Simulation summary

Task: estimate the DFT-PBE result for Fe2AsBr [#187] (at 5 GPa).
Answer: magnetic moment per atom 1.0 μB/atom

Q: What does DFT (LDA) give for VHfS4 [#12]?
A: The magnetic moment per atom is 0.0 μB/atom.

Q: What does TPSS give for Ti3VO8 [#65] (+2.4% biaxial strain in the (001) plane)?
A: The magnetic moment per atom is 0.1 μB/atom.

Task: estimate the DFT-PBE result for La2TiFeO6 [#225].
Answer: magnetic moment per atom 0.4 μB/atom